Calculated properties

compound; space group; functional; formation energy [eV per atom]; expt.
orthorhombic Na2SiO3; Cmc2_1, No. 36; MS2; -2.39; formation enthalpy -363 kcal/mol (298 K)
millerite (NiS); -; revTPSS; -0.32; formation enthalpy -82 kJ/mol (millerite, 298.15 K)